DFT results

DFT (PBEsol) run on strontium digermanide (I41/amd) finished: bulk elastic modulus = 48 GPa
DFT (PBEsol) run on TiMo2NbC4 (Pmm2) finished: bulk elastic modulus = 328 GPa
PET-OMat-S (machine-learned potential) run on Ba2Zn4Al2SiGe (Amm2) finished: bulk elastic modulus = 49 GPa
PET-MAD-S 1.6+D3(BJ) (machine-learned potential) run on KAgCdSeS (P-1) finished: bulk elastic modulus = 22 GPa
DFT (PBEsol) run on Ir-Al compound IrAl7 (Cmmm) finished: bulk elastic modulus = 119 GPa
DFT (r2SCAN) run on calcium rhodium oxide CaRh2O6 (P-31m) (remark: doubtful) finished: bulk elastic modulus = 110 GPa
DFT (PBEsol) run on Cs2Rb2OBr2 (I4/mmm) finished: bulk elastic modulus = 13 GPa
DFT (PBEsol) run on c-boron monophosphide finished: bulk elastic modulus = 169 GPa [observed: bulk modulus 172 GPa]